First-principles data

[r2SCAN+U] RbAcV2O6 in P4/mmm: theoretical direct band gap = 0.98 eV
[hybrid DFT (HSE06)] K3MnFeS4 in P1: theoretical direct band gap = 2.66 eV, density = 2.26 g cm⁻³
[hybrid DFT (HSE06)] MnRe2O8 in C2/m: theoretical direct band gap = 3.49 eV
[hybrid DFT (HSE06)] RbCuC2 in P4/mmm: theoretical direct band gap = 3.26 eV, density = 2.80 g cm⁻³, energy relative to the most stable decomposition products = 290 meV atom⁻¹
[DFT (r2SCAN)] CuBeP in P4/nmm: theoretical direct band gap = 1.14 eV
[DFT (r2SCAN)] CsK2BO3 in Pmmn: theoretical direct band gap = 3.64 eV
[hybrid DFT (HSE06)] SrCdHf2O6 in R3: theoretical direct band gap = 4.48 eV
[hybrid DFT (HSE06)] Cs2BaEuCl6 in Fm-3m: theoretical direct band gap = 2.73 eV